Computed values

Task: estimate the DFT-PBEsol result for TaV2N3 (tantalum vanadium nitride) in P-3m1.
Answer: density of states within about 0.2 eV of the Fermi level 0.709 states/eV per atom

Q: What does SCAN give for HfVO4 (hafnium vanadium oxide) in R-3m?
A: The density of states within about 0.2 eV of the Fermi level is 0.446 states/eV per atom, the spin polarisation near the Fermi level is 100 % and the largest spin moment on one atom is 1.125 μB.

When Pt3Fe (Pm-3m) is measured, the ordered moment is 3.3 μB (Cu3Au type, for Fe, 0 K, saturation moment).
Task: estimate the DFT-PBEsol result for L12 Pt3Fe.
Answer: density of states within about 0.2 eV of the Fermi level 1.155 states/eV per atom, mean Fermi velocity 3.146 10⁵ m/s, spin polarisation near the Fermi level -38.38 % and largest spin moment on one atom 3.197 μB

Task: estimate the DFT-r2SCAN result for GaSb (gallium antimonide) in P4/mmm (fixed AlSb cell).
Answer: density of states within about 0.2 eV of the Fermi level 0.507 states/eV per atom and mean Fermi velocity 13.15 10⁵ m/s

Q: What does LDA+SOC give for a two-dimensional (2D) nanosheet of ordered ReS1.5Se0.5 (remark: doubtful: the cells may differ in a second way, such as a distortion that only some of them made, so their differences needn't come from the stated change)?
A: The density of states within about 0.2 eV of the Fermi level is 0.257 states/eV per atom.

Q: What does revPBE give for Nb3W2Mo intermetallic in P3m1?
A: The density of states within about 0.2 eV of the Fermi level is 0.649 states/eV per atom.

Task: estimate the RPBE result for TiMoAl4 intermetallic in Amm2 (biaxially strained by +2% in the (010) plane, cell otherwise fixed).
Answer: density of states within about 0.2 eV of the Fermi level 0.664 states/eV per atom

Task: estimate the DFT-PBEsol result for VTaC2 (vanadium tantalum carbide) in I41/amd (-2% uniaxial strain parallel to [100]).
Answer: density of states within about 0.2 eV of the Fermi level 0.486 states/eV per atom, energy relative to the unstrained cell 9.421 meV/atom and uniaxial stress, positive in tension -15.40 GPa

Task: estimate the DFT-PBE result for NiCuAl4 in P4/mmm (on the lattice of AgCuAl4).
Answer: density of states within about 0.2 eV of the Fermi level 0.386 states/eV per atom

Task: estimate the DFT (LDA) result for Li2F (lithium fluoride) in P-3m1.
Answer: density of states within about 0.2 eV of the Fermi level 0.140 states/eV per atom

Q: What does LAK give for HfAlC2 in R-3m (+2% biaxial strain in the (0001) plane, other dimensions held)?
A: The density of states within about 0.2 eV of the Fermi level is 0.503 states/eV per atom, the mean Fermi velocity is 4.658 10⁵ m/s, the energy relative to the unstrained cell is 14.17 meV/atom and the mean in-plane stress, positive in tension is 9.856 GPa.

Q: What does AM05 give for CoZnTe2 in P-3m1?
A: The density of states within about 0.2 eV of the Fermi level is 0.686 states/eV per atom and the mean Fermi velocity is 4.487 10⁵ m/s.

Q: What does DFT (LDA) give for B2 C2 Hg1 Na1 in P-3m1?
A: The density of states within about 0.2 eV of the Fermi level is 0.265 states/eV per atom.

Q: What does DFT (LDA) give for PtPd3Ni2Si3 (platinum palladium nickel silicide) in Amm2?
A: The density of states within about 0.2 eV of the Fermi level is 0.217 states/eV per atom.

Task: estimate the DFT-r2SCAN result for NaTiO3 in P4mm.
Answer: density of states within about 0.2 eV of the Fermi level 0.580 states/eV per atom

Q: What does TPSS give for VSi2 (vanadium silicide) in I4/mmm?
A: The density of states within about 0.2 eV of the Fermi level is 0.397 states/eV per atom, the mean Fermi velocity is 5.089 10⁵ m/s and the energy relative to the P6422 structure is 68.00 meV/atom.

Task: estimate the DFT (LDA) result for ordered Hf0.5Zr0.5C in R-3m (biaxially strained by +2.4% in the (11-20) plane).
Answer: density of states within about 0.2 eV of the Fermi level 0.153 states/eV per atom and mean Fermi velocity 5.858 10⁵ m/s

Task: estimate the DFT-PBE result for ordered Sn0.5Ge0.5N in I-42d (under 16 GPa pressure).
Answer: density of states within about 0.2 eV of the Fermi level 0.018 states/eV per atom

Task: estimate the DFT (LDA) result for MnVS4 (manganese vanadium sulfide) in Cmmm.
Answer: density of states within about 0.2 eV of the Fermi level 0.811 states/eV per atom, spin polarisation near the Fermi level -13.93 % and largest spin moment on one atom 1.235 μB

Task: estimate the DFT (LDA) result for a sheet of Sn4S5Te2Se (+1% biaxial strain in its plane).
Answer: density of states within about 0.2 eV of the Fermi level 0.169 states/eV per atom, energy relative to the unstrained cell 1.936 meV/atom and mean in-plane stress, positive in tension 0.795 N/m

Task: estimate the PBE+D3 result for fluorite-type AuGa2.
Answer: density of states within about 0.2 eV of the Fermi level 0.312 states/eV per atom

Measurements on Pd (Fm-3m) find a shear modulus of 44.1 GPa (polycrystal, 293 K). Measurements on Pd (fcc, Fm-3m) find a Young's modulus of 117 GPa.
Q: What does DFT-r2SCAN give for Pd in Fd-3m?
A: The density of states within about 0.2 eV of the Fermi level is 1.300 states/eV per atom, the shear modulus (Hill average) is 53.69 GPa, the Young's modulus (Hill average) is 145.2 GPa, the elastic constant C11 is 213.7 GPa, the elastic constant C12 is 139.2 GPa and the elastic constant C44 is 68.61 GPa.

Task: estimate the DFT-PBEsol result for VRu intermetallic in Pm-3m (fixed VFe cell).
Answer: density of states within about 0.2 eV of the Fermi level 1.226 states/eV per atom, mean Fermi velocity 3.928 10⁵ m/s, shear modulus (Hill average) 141.4 GPa, Young's modulus (Hill average) 386.9 GPa, elastic constant C11 623.4 GPa and elastic constant C12 418.8 GPa

Task: estimate the DFT-PBE result for ordered Ga1.5Al0.5NP in P3m1.
Answer: density of states within about 0.2 eV of the Fermi level 0.087 states/eV per atom